With r2SCAN+rVV10, we obtain for V4C in I41/amd a Wad on Mg(0001) (r²SCAN+rVV10) of 2.86 J/m² and an adhesion-to-cohesion ratio for contact with magnesium (0001) at the r²SCAN-rVV10 level of 2.018.